Calculated properties

compound  space group  system  theory  E_strained − E_unstrained [meV/atom]  stress along the uniaxial loading direction (positive for tension) [GPa]
aluminium nitride (AlN)  F-43m  uniaxial [111] strain of +0.75%  LDA  0.742  3.231